DFT results

clean α-Al₂O₃(0001) surface, reaction AlCl3* + PMe3(g) → AlCl3(PMe3)* at a top Al atom (originally bonded to 3 O), 1.37 nm² surface cell by r2SCAN+rVV10 (remark: not checked against measurements; a state may be metastable) => reaction energy of ligand uptake 1.08 eV
the aqueous cleavage of the Si-Si bond of Si(SiH3)(OH)2-SiH3 (a cluster model of silicon) by NH2O⁻, 3 further explicit waters, etchant at 1 mol/L, associative path by ωB97M-V/C-PCM//B3LYP-D4 (remark: this method missed its lab check) => G(product complex) − G(separated reactants) at 25 °C -125.8 kJ/mol
gaseous GeH2F⁺, singlet, cation of: fluorogermyl radical by ωB97X-D3(BJ) => harmonic vibrational wavenumber (mode 1 of 6, in increasing order) 596 cm⁻¹, harmonic vibrational wavenumber (mode 2 of 6, in increasing order) 699 cm⁻¹, harmonic vibrational wavenumber (mode 3 of 6, in increasing order) 810 cm⁻¹, harmonic vibrational wavenumber (mode 4 of 6, in increasing order) 844 cm⁻¹, harmonic vibrational wavenumber (mode 5 of 6, in increasing order) 2257 cm⁻¹, harmonic vibrational wavenumber (mode 6 of 6, in increasing order) 2319 cm⁻¹
AlMe2Cl adsorbed on α-quartz SiO2(0001) with 9.7 geminal silanols per nm², adsorbed as the whole molecule, 0.70 per square nanometre by rev-vdW-DF2//r2SCAN+rVV10 (remark: the same calculation in r2SCAN+rVV10 missed its lab check; counts from the monomer, though the vapour can be largely dimers) => adsorption energy, negative when adsorption is favourable -1.14 eV
the reaction Mo(NH)(PF3)2* → Mo(PF3)2* + NH* on Mo/N-terminated β-Mo2N(001) by harmonic transition-state theory on optB88-vdW//rev-vdW-DF2 (remark: the same calculation in rev-vdW-DF2 missed its lab check on barriers) => log10 of the forward rate constant in s⁻¹ at 200 °C 8.5, log10 of the forward rate constant in s⁻¹ at 300 °C 9.3, log10 of the forward rate constant in s⁻¹ at 400 °C 9.9, log10 of the reverse rate coefficient in s⁻¹ per surface site at 300 °C, for unit coverages of the reacting species 8.4
aqueous-phase silicon–oxygen bond scission by HF₂⁻ in silicon oxynitride modeled as the Si(OSiH₃)₂(NH₂)-OSiH₃ cluster, 3 additional explicit waters, etchant concentration 1 mol/L, associative mechanism, alternative to the lowest-energy path located by ωB97M-V/SMD//B3LYP-D4 (remark: this method missed its lab check) => Gibbs free energy barrier at 25 °C (largest rise from the reactants or any preceding minimum) 75.8 kJ/mol
(0001) face of beta-Si₃N₄ carrying 6.0 NH₂ and 6.0 NH groups per square nanometer, etch step (*N)2TiF2 + HF(g) → (*N)TiF3 + *NH (HF breaking the Ti-N back bond; once the site has reacted with 1 HF; Ti in place of the reacting Si atom; the site also has a dative bond to *NH2), 1.50 nm² surface cell by rev-vdW-DF2//r2SCAN+rVV10 (remark: not checked against measurements; a lower adsorbed state, with the proton already passed, may exist) => adsorption energy of the pre-reaction complex (negative if exothermic) -0.66 eV
Al₇InN₈ (space group Cm), Gd substitutional on Al (GdAl), alloy with ordered site occupancy, 2a crystallographic site with 4 adjacent nitrogen atoms, 1.91 Å away on average by r2SCAN with HSE06 band edges => highest thermodynamically stable charge state 1 e, lowest value of q among the stable charge states 0.00 e
clean CoSi₂(111) with the surface stacking sequence Si/Co/Si, I atom (bonded to H, and to Co of the surface) of intact adsorbed HI, surface concentration Γ = 0.91 nm⁻² by PBEsol ΔSCF on r2SCAN+rVV10 geometries (remark: not checked against measurements; at best metastable, as a reacted form is lower) => chemical shift of the iodine 3d5/2 binding energy relative to iodine bonded to hydrogen in HI vapour, corrected by adding the work function of the adsorbate-free surface -1.59 eV
parallel bilayer of PtS2 midway between AbC AbC and AbC BcA stacking, stacking notation starts at the bottom, capitals mark anions by HSE06-D3(BJ) on r2SCAN+rVV10 geometries (remark: not checked against measurements; sensitive to the layer spacing, which this method didn't relax) => relative energy with respect to AbC AbC stacking 71.40 meV per unit cell
monoclinic hafnium dioxide, N substitutional on O (NO), charge 0, spin 1/2, on the O site with 3 Hf at a mean 2.08 Å, about C1 symmetry, nucleus: O with 3 Hf at 2.05 to 2.13 Å, 2.79 Å from the atom with the most spin by PBEsol on HSE06 geometries (remark: this charge is never the stable one) => isotropic ¹⁷O HFCC -5.57 MHz, ¹⁷O axial hyperfine parameter b with A∥ = a + 2b -6.39 MHz, quadrupolar coupling constant χ of oxygen-17 -0.45 MHz, net unpaired spin inside the atomic Voronoi polyhedron 0.041 electrons
reaction Ni(CH₃CH(CH₃)NCHCHNC(CH₃)CH₃)* → Ni* + CH₃CH(CH₃)NCHCHNC(CH₃)CH₃* on Ni/Si-terminated NiSi(111) by harmonic transition-state theory on RPBE//rev-vdW-DF2 (remark: the saddle has no imaginary mode on a rigid slab; the barrier may be far too high, as the path may not begin at the reactant's lowest pose) => log10 of the forward rate constant in s⁻¹ at 200 °C 8.5, log10 of the forward rate constant in s⁻¹ at 300 °C 9.3, log10 of the forward rate constant in s⁻¹ at 400 °C 9.8
the aqueous cleavage of the Si-N bond of Si(OSiH3)(NH2)2-NHSiH3 (a cluster model of silicon oxynitride) by acid hydrolysis with H3O⁺, 3 further explicit waters, etchant at 1 mol/L, associative path by PBE0-D3(BJ)/SMD//B3LYP-D4 (remark: this method missed its lab check; the change with temperature is unreliable; probably overstates the barrier, as another protonated group would leave first; ωB97M-V's Si-N barriers are far below those from measured etch rates) => log10 of the per-bond transition state theory rate in s⁻¹ at 80 °C in 1 M etchant 6.0, log10 of the per-bond transition state theory rate in s⁻¹ at 160 °C in 1 M etchant 6.9
In₂O₃ (Ia-3) doped with zirconium to 9.5×10²⁰ cm⁻³ (3.12% of the indium sites), periodic array of neutral dopants, site beside 6 O, at the undoped r2SCAN lattice, site symmetry 2 by r2SCAN meta-GGA (remark: not checked against measurements; another form is close in energy, and other methods may prefer it) => spin-orbit correction to the Fermi energy measured from the conduction band minimum of the undoped host with rigid bands at the same electron density -0.001 eV
amorphous InGaZnO4 (cooled at 3 K/ps), Ga atom (bonded to 5 O; 2.83 Å from the defect) at interstitial H (charge -1; as a hydroxyl; nearest metals In at 2.3 Å, Ga at 2.5 Å, In at 2.5 Å, Ga at 2.8 Å and Zn at 3.0 Å) by r2SCAN meta-GGA (remark: such values missed their lab check; a learned potential made the glass; metals trap two of the electrons, and in HSE06 such forms are almost never as stable as charge +1) => quadrupole interaction constant C_Q of the ⁷¹Ga nucleus 26.4 MHz, quadrupole asymmetry parameter η 0.79
gas-phase dissociative ionization e⁻ + CuCp(OH) → Cu(OH)⁺ + Cp + 2 e⁻ by r2SCAN-D4//ωB97X-D3(BJ) (remark: not checked against measurements) => thermochemical threshold at 0 K 11.61 eV
an interstitial H2 molecule in amorphous In-Ga-Zn oxide (In:Ga:Zn = 2:2:1), mean over sites beside voids by DD-PBE0 + transition-state theory with r2SCAN prefactors (remark: a learned potential made the glass; not checked against measurements) => log10 k for the minimum-barrier hop of H₂ to a new site (k in s⁻¹), q = 0, at 100 °C 2.6, log10 k for the minimum-barrier hop of H₂ to a new site (k in s⁻¹), q = 0, at 250 °C 5.5, log10 k for the minimum-barrier hop of H₂ to a new site (k in s⁻¹), q = 0, at 400 °C 7.0
aluminium nitride, Na substitutional on Al (NaAl), q = -2 by r2SCAN meta-GGA => N Bader charge (mean of 4 atoms, 2.2 Å from defect centre) -2.36 e, Al Bader charge (mean of 12 atoms, 3.1 Å from defect centre) 2.41 e, Bader effective charge of an individual N atom at a distance of 3.1 Å from the defect center -2.42 e
moly disilicide (space group I4/mmm), dissolved Ge, Δμi ≤ 0 and vacancy E_f ≥ 0 as the only bounds on the rich limits, no limits from other compounds by PBEsol on r2SCAN geometries (remark: the same calculation in r2SCAN missed its lab check; may not be converged with the cell's size; this route is in doubt) => equilibrium activation energy Q for diffusion via Si vacancies in the Mo-rich limit, measured from its lowest-energy site 2.23 eV, equilibrium activation energy Q for diffusion via Si vacancies in the Si-rich limit, measured from its lowest-energy site 3.13 eV
an isolated pair of neutral Ge atoms, lowest electronic state found, the interaction energy over the bare nuclei's repulsion by scalar-relativistic r2SCAN (remark: not checked against measurements) => screening function χ at an internuclear separation of 1.2 Å 0.00317, screening function χ at an internuclear separation of 1.3 Å 0.00212, screening function χ at an internuclear separation of 1.4 Å 0.00138, screening function χ at an internuclear separation of 1.5 Å 0.000837, screening function χ at an internuclear separation of 1.6 Å 0.000449, screening function χ at an internuclear separation of 1.8 Å -2.43e-05
wurtzite cadmium(II) selenide, P substitutional on Cd (PCd) by HSE06 + a hydrogenic model with r2SCAN's band mass (remark: spin-orbit coupling matters here, and is left out) => trap level Et − Ev (+1/0) 1.57 eV, trap depth Ec − Et (+1/0) 0.02 eV
indium zinc oxide (amorphous, 1 In per 3 Zn), Zn atom (bonded to 4 O at 1.89 to 2.07 Å), pristine, quenched model 2 by r2SCAN meta-GGA (remark: such values missed their lab check; a learned potential made the glass) => C_Q(⁶⁷Zn) -18.3 MHz, quadrupole asymmetry parameter η 0.74
gas-phase reaction MoF5(NHMe) → MoF5 + NHMe by a collision-limit estimate on CCSD(T)//PBE0-D3(BJ) (remark: not checked against measurements) => log10 of an upper bound on the high-pressure rate constant in s⁻¹ at 200 °C -4.9, log10 of an upper bound on the high-pressure rate constant in s⁻¹ at 300 °C -0.6, log10 of an upper bound on the high-pressure rate constant in s⁻¹ at 400 °C 2.4
interstitial O in a stack of orthorhombic Hf0.5Zr0.5O2 between TiN(111) electrodes, 6.7 Å from the electrode's outer plane at interface 1, in the orthorhombic Hf0.5Zr0.5O2, 6.3×10¹³ per cm² by r2SCAN meta-GGA (remark: one site in one model; the defect moves or rebonds away from this site; includes a wider rearrangement of the stack; far spins add noise; only one void was searched; not checked against measurements) => E_f(EF,electrode) relative to molecular O₂ -5.48 eV
Si(100)-(2×1), with one OH and one H on each dimer, and every OH on the same side of the row versus amorphous SiO2 with 4.1 OH per nm², initial uptake of Mo(CO)6 with no inhibitor, precursor partial pressure 10 Pa by transition-state theory on rev-vdW-DF2//r2SCAN+rVV10 (no better than guessing on published processes) (remark: this method missed its lab check on sticking probabilities; first steps on ideal surfaces, not a film's selectivity; one patch of a glass that a learned potential made; the slab has a lower form; this approach missed its lab check on selectivity) => log10 of the uptake rate on hydroxylated Si over that on SiO2 (150 °C) -4.1, log10 of the uptake rate on hydroxylated Si over that on SiO2 (250 °C) -3.3, log10 of the uptake rate on hydroxylated Si over that on SiO2 (350 °C) -2.7
perovskite SrTiO3, (001) film at +3% biaxial strain, space group Ima2, pseudocubic axes a ≤ b, single domain at 0 K and fixed strain by r2SCAN+rVV10 with PBEsol's Born charges and ε∞ (remark: this method missed its lab check; the cell is polar, so this may be a frozen ferroelectric's response; omits the quantum motion that keeps real SrTiO3 non-polar) => static relative permittivity εr (lowest principal value) 30.1, middle eigenvalue of the static dielectric tensor 61.4, static dielectric constant κ along the highest-permittivity principal axis 64.1
titanium disilicide (space group Fddd), C54 phase, b < a < c, uniaxial tension along [110], all other stress components relaxed by r2SCAN meta-GGA => small-strain Young's modulus 296 GPa
one CH4 molecule on free-standing graphene with a six-atom hole (one ring) whose 6 rim atoms each carry one H by rev-vdW-DF2 on r2SCAN+rVV10 geometries (remark: r2SCAN+rVV10 missed its lab check on the few such cases measured) => physisorption binding energy Eb (negative for a bound state) -0.155 eV
AlMe2Cl adsorbed on bare monoclinic ZrO2(-111), adsorbed as the whole molecule, 0.75 per square nanometre by RPBE-D3//r2SCAN+rVV10 (remark: not checked against measurements; counts from the monomer, though the vapour can be largely dimers) => adsorption energy, negative when adsorption is favourable -2.28 eV
ε-Ti2N (space group P42/mnm), r2SCAN structure by HSE06 hybrid DFT => ρλ along the a axis at constant λ 21.0 ×10⁻¹⁶ Ω m², ρ₀λ product along c (constant mean free path approximation) 7.29 ×10⁻¹⁶ Ω m², ρ·λ (constant-MFP model, with ρ taken as 3/Tr σ) 12.9 ×10⁻¹⁶ Ω m²
gaseous NFCl2, name: dichlorofluoroamine by PBE0-D3(BJ)//ωB97X-D3(BJ) (remark: not checked against measurements) => first adiabatic ionization energy 10.07 eV, EA_v 0.58 eV, adiabatic electron affinity EA_ad (anion fragments into a weakly bound complex) 2.38 eV
amorphous In-Ga-Zn-O (In:Ga:Zn = 1:1:4), Zn atom (bonded to 4 O; 3.39 Å from the defect) at an O vacancy holding one H (charge +1; as H on metal; the missing O was bonded to 1 In, 1 Ga and 2 Zn; nearest metals Ga at 1.9 Å, Zn at 2.0 Å, In at 2.5 Å, Zn at 2.6 Å and Zn at 3.3 Å) by r2SCAN meta-GGA (remark: not checked against measurements; a learned potential made the glass; without the cell's charged background, about 0.2 eV higher per unit of positive charge; with the core hole its sign may differ) => Zn 1s binding energy shift in the initial-state approximation, relative to the Zn mean in the pristine film 0.38 eV, initial-state ΔBE(Zn 1s) vs. the same atom without the defect 0.07 eV